First-principles data

Calculations on YScIn2 [Pmmm] with DFT-r2SCAN yield a G of 32.6 GPa, an elastic modulus of 84.0 GPa, a Poisson ratio (ν) of 0.29, a mass density of 6.20 g/cm³, an incompressibility K of 65.8 GPa and a universal elastic anisotropy (A_U) of 1.8.
With DFT-r2SCAN, we obtain for FePt6Ti [P4/mmm] a V_zz at the Ti nucleus of -0.17 ×10²¹ V/m², an asymmetry parameter η of the Ti EFG tensor of 0.17, a Ti quadrupolar coupling constant C_Q (absolute value) of 1.02 MHz, a highest zero-field quadrupole resonance frequency of the Ti nuclei of 0.217 MHz, a V_zz at the Fe nucleus of 0.79 ×10²¹ V/m² and an asymmetry parameter η of the Fe EFG tensor of 0.66.
Calculations on ErGePt [Pnma] with DFT-r2SCAN yield a mean atomic volume of 18.9 Å^3/atom.
Calculations on CuN3 (cuprous azide) [I4_1/amd] with r2SCAN+rVV10 yield a number of electrons in occupied 3d states per Cu atom of 9.7, a VBM-referenced center of mass of the occupied Cu 3d partial DOS of -1.83 eV, a number of electrons in occupied 2p states per N atom of 3.3 and a VBM-referenced center of mass of the occupied N 2p partial DOS of -7.03 eV.
With DFT-r2SCAN, we obtain for AsBa3O6 [Cmc2_1] a magnetic moment of 0.10 μ_B/atom.
With DFT-r2SCAN, we obtain for Cu4Se3S [Pmn21] a formation energy from the elements of -0.20 eV atom⁻¹.
Calculations on Ag2GeK2S4 [Fddd] with DFT-r2SCAN yield a G of 11.5 GPa, an elastic modulus of 29.8 GPa, a Poisson ratio (ν) of 0.30, a mass density of 3.66 g/cm³, an incompressibility K of 24.1 GPa and a universal elastic anisotropy (A_U) of 0.71.
Calculations on PSc2Te [R3m] with DFT-r2SCAN yield a daylight transmission at 10 nm thickness of 35 %, a spectral width of the indefinite-permittivity range of 0.46 eV and an average interband dielectric loss factor ε″ over the 800–2500 nm band of 3.9.
Calculations on LuSi (lutetium monosilicide) [Cmcm] with DFT-r2SCAN yield a plasma energy ħω_p of 4.27 eV, an rms band velocity at the Fermi level of 5.76 ×10⁵ m/s, a ρ·λ of 16.0 ×10⁻¹⁶ Ω m², a lowest plasma frequency ω_p of 2.49 eV, a plasma frequency along the direction where it is highest of 6.22 eV and a product of resistivity and electron mean free path along the most favourable axis of 7.47 ×10⁻¹⁶ Ω m².
With DFT-r2SCAN, we obtain for BaCd2O3 [Pmmn] an average QTAIM atomic volume of Ba of 23.3 Å³, an average QTAIM atomic volume of Cd of 15.5 Å³ and an average QTAIM atomic volume of O of 14.0 Å³.
With DFT-r2SCAN, we obtain for F9Li2PuRb3 [P-3m1] a mean atomic volume of 15.9 Å^3/atom.
With r2SCAN+rVV10, we obtain for CsSmMnSe3 [Cmcm] a Mn quadrupolar coupling constant C_Q (absolute value) of 27.2 MHz and a highest zero-field quadrupole resonance frequency of the Mn nuclei of 8.08 MHz.